First-principles data

rev-vdW-DF2 predicts that orthorhombic Ba4Mg2PdAuSn4 in Imm2 has a density of states within about 0.4 eV of the Fermi level of 0.771 states/eV per atom.
WC predicts that hexagonal ordered Ba0.25Sr0.75GaSi in P-6m2 has a density of states within about 0.4 eV of the Fermi level of 0.400 states/eV per atom.
LDA gives monoclinic ordered WReTe0.5S0.5Se3 in Pm a density of states within about 0.4 eV of the Fermi level of 0.381 states/eV per atom.
optB86b-vdW gives In3Ga3N5As in P3m1 a density of states within about 0.4 eV of the Fermi level of 0.172 states/eV per atom.
rVV10 predicts that trigonal TaWMo2S8 in P3m1 (+1.5% biaxial strain in the (0001) plane, other dimensions held) has a density of states within about 0.4 eV of the Fermi level of 0.194 states/eV per atom, an energy relative to the unstrained cell of 6.633 meV/atom and a mean in-plane stress, positive in tension of 3.691 GPa.
HSE06 predicts that monoclinic ordered WSnTe2.5Se1.5 in Pm has a density of states within about 0.4 eV of the Fermi level of 0.284 states/eV per atom.
PBEsol gives NbIr3 in Pm-3m a density of states within about 0.4 eV of the Fermi level of 0.422 states/eV per atom.
PBEsol gives hexagonal TiSe in P63/mmc a density of states within about 0.4 eV of the Fermi level of 0.605 states/eV per atom.
MS-PBEl predicts that tetragonal LaCo2SiGe in I4mm has a density of states within about 0.4 eV of the Fermi level of 0.648 states/eV per atom.
PBEsol predicts that ZrMo4VN6 in R3 has a density of states within about 0.4 eV of the Fermi level of 0.545 states/eV per atom, a shear modulus (Hill average) of 172.9 GPa, a Young's modulus (Hill average) of 444.6 GPa, an elastic constant C11 of 599.9 GPa, an elastic constant C12 of 234.6 GPa and an elastic constant C13 of 201.8 GPa.
optB88-vdW predicts that monoclinic Ag10InSn in C2/m has a density of states within about 0.4 eV of the Fermi level of 0.273 states/eV per atom.
LDA (VWN) predicts that MoNi4 in I4/m has a density of states within about 0.4 eV of the Fermi level of 1.061 states/eV per atom.